Calculated properties

TiSi2 deposition by thermal ALD on (111)-oriented, silicon-terminated C54 TiSi2 exposed to TiI4 and then Si2H6 in each cycle, doses: 10 Pa for 2 s then 100 Pa for 10 s, with 5 s purges by a mean-field microkinetic model on r2SCAN+rVV10//rev-vdW-DF2 (worse than guessing on published processes) (remark: this model missed its lab check; some by-products' volatility is assumed; saturation is unsure, as dense layers rebuild the surface; no growth of TiSi2; that may be false, as this functional puts deposition too far uphill) => net Si growth per cycle at 400 °C 0.013 atoms/nm², net Ti growth per cycle at 400 °C 0.0062 atoms/nm²